DFT results

At the RPBE//rev-vdW-DF2 level, a layer of adsorbed NH on Si-terminated ZrSi₂(021) (lattice parameters c < a < b) (surface cell area 0.92 nm²) (remark: not checked against measurements; the surface itself rearranges; at best metastable in rev-vdW-DF2) shows a ΔEf per adsorbate at 18.6 nm^-2 vs. NH₃(g) and H₂(g), mean of 0.38 eV.

According to rev-vdW-DF2, an adlayer of SiCl on Si-terminated IrSi(011) (axes b < a < c) (surface cell area 1.57 nm²) (remark: not checked against measurements) has an average formation energy per adsorbate at a coverage of 0.6 nm⁻², relative to gas-phase SiH₄, HCl and H₂ of -1.89 eV, an average formation energy per adsorbate at a coverage of 2.5 nm⁻², relative to gas-phase SiH₄, HCl and H₂ of -2.16 eV, an average formation energy per adsorbate at a coverage of 3.8 nm⁻², relative to gas-phase SiH₄, HCl and H₂ of -2.13 eV, an average formation energy per adsorbate at a coverage of 5.1 nm⁻², relative to gas-phase SiH₄, HCl and H₂ of -2.10 eV, an average formation energy per adsorbate at a coverage of 5.7 nm⁻², relative to gas-phase SiH₄, HCl and H₂ of -2.01 eV and an average formation energy per adsorbate at a coverage of 6.4 nm⁻², relative to gas-phase SiH₄, HCl and H₂ of -1.91 eV.

At the r2SCAN+rVV10//rev-vdW-DF2 level, NH₂ on W(110) (surface cell area 1.14 nm²) shows a ΔEf per adsorbate at 0.9 nm^-2 vs. NH₃(g) and H₂(g), mean of -1.45 eV, a ΔEf per adsorbate at 3.5 nm^-2 vs. NH₃(g) and H₂(g), mean of -1.46 eV, a ΔEf per adsorbate at 5.3 nm^-2 vs. NH₃(g) and H₂(g), mean of -1.42 eV, a ΔEf per adsorbate at 7.0 nm^-2 vs. NH₃(g) and H₂(g), mean of -1.42 eV, a ΔEf per adsorbate at 7.9 nm^-2 vs. NH₃(g) and H₂(g), mean of -1.30 eV and a ΔEf per adsorbate at 8.8 nm^-2 vs. NH₃(g) and H₂(g), mean of -1.20 eV.

According to rev-vdW-DF2, an adlayer of CH2CHCH2 on Al/Co-terminated CoAl(110) (0.91 nm² cell) (remark: not checked against measurements; lies above a mixture of thinner and denser layers in rev-vdW-DF2) has a ΔEf per adsorbate at 5.5 nm^-2 vs. CH₄(g) and H₂(g), mean of 2.70 eV.